| crystal | symmetry | system | theory | remark | electron affinity χ [eV] | experimental value |
|---|---|---|---|---|---|---|
| (11-20)-oriented rhombohedral Ge5SSe2Te2 surface | No. 160 | 6.0 Å thick film | WC | - | 4.4 | - |
| (111)-oriented cubic rubidium hexabromostannate surface | - | 12.7 Å thick film | DFT (LDA) | - | 5.2 | - |
| LiI | Fm-3m | (110) surface, 12.8 Å film | r2SCAN+D3(BJ) | - | 1.7 | LiI (Fm-3m): electron affinity 1.4 eV |
| monoclinic MoWO6 | No. 6 | atomically thin sheet, 1L | HSE06@PBE | doubtful | 7.1 | - |
| (11-20)-oriented rhombohedral B2CS surface | No. 160 | 8.7 Å thick film | DFT (LDA) | - | 4.2 | - |
| HfTiS4 | Pc | (010) surface, 6.2 Å film | DFT-PBE | - | 5.3 | - |
| (11-20)-oriented trigonal Bi2AlGa surface | No. 156 | 8.9 Å thick film | DFT-PBEsol | - | 3.8 | - |
| AlN | F-43m | (110) surface, 10.8 Å film | DFT-PBEsol | - | 3.1 | AlN (phase not stated): electron affinity 1.9 eV (clean surface, approximate) |
| (10-10)-oriented trigonal SnGe3 surface | No. 164 | slab thickness 10.8 Å, H-passivated | DFT-r2SCAN | - | 3.9 | - |
| rhombohedral Sb2Se3 | R-3m | sheet, 3 layers | PBE+D3(BJ) | - | 4.9 | Sb2Se3 (Pnma): electron affinity 4.15 eV |
| (110)-oriented B1 scandium nitride surface | - | 12.8 Å thick film | DFT-PBE | - | 3.1 | - |
| AlInSeTe | - | atomically thin sheet | PW91 | doubtful | 4.4 | - |
| (100)-oriented t-zirconia surface | - | 10.8 Å thick film | DFT-PBEsol | - | 2.4 | ZrO2 (phase not stated): electron affinity 2.5 eV |
| cubic K3Sb | Fm-3m | (110) surface, 5.9 Å film | DFT-PBEsol | - | 2.0 | K3Sb (cubic, Fm-3m): electron affinity 0.9 eV (p-type photocathode) |
| InGaP2 | Pmn21 | (110) surface, 7.1 Å film | DFT-r2SCAN | - | 3.3 | - |
| Ag4GeCS6 | Cm | (010) surface, 17.7 Å film | DFT-PBE | - | 4.7 | - |
| (001)-oriented rocksalt lithium chloride surface | - | 12.7 Å thick film | revTPSS | - | 0.9 | - |
| (11-20)-oriented wurtzite boron phosphide surface | - | 8.0 Å thick film | HSE06@PBE | - | 4.2 | - |
| TeSe5 | C2 | (100) surface, 10.5 Å film | PBE0@PBE | - | 4.5 | - |
| (11-20)-oriented ferroelectric lithium tantalate surface | No. 161 | 10.3 Å thick film | PW91 | - | 3.5 | - |
| GeSiO4 | Pc | (010) surface, 7.1 Å film | DFT-PBE | - | 5.0 | - |
| zinc-blende SiGe | F-43m | (110) surface, 7.9 Å film, hydrogen-capped | revPBE | - | 3.2 | - |
| monoclinic MoSSe | No. 6 | atomically thin sheet, 1L | HSE06@PBE | doubtful | 4.0 | - |
| (110)-oriented fluorite strontium fluoride surface | No. 225 | 6.0 Å thick film | HSE06@PBE | - | 0.8 | - |